hexagonal lanthanum oxide, complex of a Si-on-La substitution and a N-on-O substitution (Si_La–N_O), charge 0, at a 4-fold site of O, C1 but nearly Cs symmetry, local vibrational mode: the 3rd highest of 5 | r2SCAN (remark: its lab check passed, but had no case like this) | ²⁸Si→³⁰Si isotope shift of the harmonic frequency for the defect's Si atom -2.6 cm⁻¹ | Δω_harm (¹⁴N → ¹⁵N at the defect N) -2.3 cm⁻¹
3C-silicon carbide in F4̄3m, complex of an Al-on-Si substitution and an Al-on-Si substitution (Al_Si–Al_Si), 3C polytype, charge -1, spin 1/2, about C2v symmetry, nucleus: Si with 4 C at 1.87 to 1.90 Å, 4.78 Å from the atom with the most spin, mean of 2 alike | r2SCAN on HSE06 geometries (remark: the isotropic part lacks core polarization) | isotropic hyperfine interaction with the ²⁹Si nucleus 3.72 MHz | ²⁹Si anisotropic hyperfine parameter b (with A∥ = a + 2b) -1.79 MHz
hafnon (hafnium silicate), complex of an O monovacancy and an Al-on-Si substitution (V_O–Al_Si), charge 0, spin 1/2, about Cs symmetry, nucleus: Hf with 7 O at 2.05 to 2.24 Å, 3.64 Å from the atom with the most spin | DD-PBE0 on HSE06 geometries (remark: the isotropic part lacks core polarization) | isotropic hyperfine coupling constant of ¹⁷⁷Hf 76.7 MHz | ¹⁷⁷Hf dipolar HFC A_dip (A∥ = A_iso + 2A_dip) 9.05 MHz
bond-breaking step CH₃CH₂I* → CH₂CH₂I* + H* on fluorine-precovered molybdenum (110), 10.7 F nm⁻², supercell area of 1.12 nm² | RPBE//rev-vdW-DF2 (remark: the layer has a lower arrangement that the search missed; the barrier may be too high, as the path starts above the reactants' lowest state; the layer rearranges into a higher form than its reference, and a lower one may exist; any barrier to entering the layer is left out) | transition-state energy referenced to the vapour-phase reactant 1.27 eV
pristine W(110), band of the skeletal bend at CH bonded to two C and Ru (mixed with the bend of CH bonded to two C and Ru; skeletal bend at Ru bonded to five C and four W; the higher in wavenumber of 2 such; 2 modes per cell) at the reacting site after the step RuCp2 → Ru(C5H5)* + C5H5*, 1.1 nm² surface cell | PBEsol (remark: not checked against measurements; the product may have lower forms) | integrated IR absorption intensity per cell, polarised along the surface normal 0.2 km/mol
reaction of H₃PO₄ with Ti(OH)₃–OTi(OH)₃ (model compound for TiO₂) that cleaves the Ti–O linkage in aqueous solution, without additional explicit water molecules, etchant 1 mol L⁻¹, route in which the metal binds the incoming group first | ωB97M-V/SMD//B3LYP-D4 (remark: this method missed its lab check; includes the metal's uptake of water; the metal may hold too few waters; forms with a further bridge, which can be much lower, were left out) | Gibbs free energy of the reactant complex relative to the separated reactants at 25 °C -10.6 kJ/mol | free energy of the Ti–O bond-forming transition state TS1 relative to the isolated reactants at 25 °C -5.0 kJ/mol | Gibbs free energy of the first intermediate (bond intact, new non-water ligand on the metal) relative to the separated reactants at 25 °C -31.5 kJ/mol | Gibbs free energy of TS2 (Ti–O bond formation) relative to the separated reactants at 25 °C -23.8 kJ/mol | ΔG(IM2) relative to isolated reactants (bond unbroken, new metal-bound group other than H₂O, T = 25 °C) -39.7 kJ/mol | free energy of the third transition state (Ti-O bond breaking) with respect to the isolated reactants at 25 °C 18.8 kJ/mol
conversion of CuI(g) and SiCl₃(g) into Cu(g) and SiCl₃I(g) via abstraction | r2SCAN-D4//ωB97X-D3(BJ) (remark: the same calculation in ωB97M-V missed its lab check on transition metals' reaction enthalpies) | heat of reaction ΔH at 298 K -16.6 kJ/mol
short-circuited CoSi₂/o-Hf₀.₅Zr₀.₅O₂/CoSi₂ heterostructure (polar Pca2_1 phase, Si-terminated electrodes, all layers (001)-oriented), 8 cation planes thick, ordered alloy, fluorite-type CoSi2 strained to fit the film, abrupt single-domain model, polarization counted from cubic fluorite, with 1/2 O added and 1/2 H added for each outermost cation at its top interface, at the top electrode | PBEsol with a finer k-mesh on r2SCAN+rVV10 geometries (remark: the same calculation in r2SCAN+rVV10 missed its lab check; the electrode is strained by up to 5.1%; an electrode reconstructed; electrons in the film probably pin an interface's barrier; includes any change in the interface's bonding) | change in the interfacial barrier EC − EF on ferroelectric switching (P away from minus toward the electrode) 1.70 eV